Calculated properties

At the DFT-r2SCAN level, the extrinsic-type stacking fault on the (111) plane of AlSb [F4̄3m] (repeated every 46 Å) (remark: not checked against measurements) shows a calculated decrease in band gap of 0.027 eV, a ΔE_VBM (E_VBM minus that of the perfect crystal) of 0.023 eV and a conduction band offset relative to the perfect crystal (positive upward) of -0.004 eV.
At the DFT-r2SCAN level, Ca-Ti co-doped wurtzite AlN with 16.7% Ca and 16.7% Ti on the cation sites ((0001) film at -3% biaxial strain, one quasi-random Al32Ca8Ti8N48 cell, single domain) (remark: not checked against measurements) shows a piezoelectric modulus e33 of 0.86 C m⁻², a piezoelectric modulus e31 of -0.73 C m⁻², a piezoelectric modulus e15 of -0.49 C m⁻² and a piezoelectric modulus e31,f of a laterally clamped film of -1.08 C m⁻².